DFT results

[r2SCAN meta-GGA] Ba2SrF6 (space group Immm): isochoric specific heat capacity (298 K) = 0.435 J/(g K)
[r2SCAN meta-GGA] Na2Cd(SeO4)2·2H2O (space group P21/c): isochoric specific heat capacity (298 K) = 0.646 J/(g K)
[r2SCAN+U+rVV10] tungsten tetrachloride (space group P-1): isochoric specific heat capacity (298 K) = 0.352 J/(g K)
[r2SCAN meta-GGA] NaBiO2 (space group C2/c): isochoric specific heat capacity (298 K) = 0.329 J/(g K)
[r2SCAN+rVV10] CsCeS2 (space group R-3m): isochoric specific heat capacity (298 K) = 0.282 J/(g K)
[r2SCAN meta-GGA] ZrSe2 (space group P21/m): isochoric specific heat capacity (298 K) = 0.285 J/(g K)
[r2SCAN meta-GGA] Ba2Mg3F10 (space group C2/m): isochoric specific heat capacity (298 K) = 0.592 J/(g K)
[r2SCAN meta-GGA] RbP4N7 (space group Pnma): isochoric specific heat capacity (298 K) = 0.554 J/(g K)
[r2SCAN meta-GGA] CaTiTeO6 (space group P312): isochoric specific heat capacity (298 K) = 0.526 J/(g K)
[r2SCAN meta-GGA] yttrium aluminium monoclinic (YAM): isochoric specific heat capacity (298 K) = 0.506 J/(g K)
[r2SCAN+U] MgCrBO4 (space group Pnma): isochoric specific heat capacity (298 K) = 0.713 J/(g K)
[r2SCAN meta-GGA] HoMoO4F (space group P2_1/c): isochoric specific heat capacity (298 K) = 0.388 J/(g K)
[r2SCAN+U] Ca2VO4 (space group I-42d): isochoric specific heat capacity (298 K) = 0.699 J/(g K)
[r2SCAN meta-GGA] CuScF5 (space group C2/c): isochoric specific heat capacity (298 K) = 0.717 J/(g K)
[r2SCAN meta-GGA] KZn(BH4)3 (space group R3): isochoric specific heat capacity (298 K) = 1.25 J/(g K)
[r2SCAN meta-GGA] BaSrCuO3 (space group C2/m): isochoric specific heat capacity (298 K) = 0.388 J/(g K)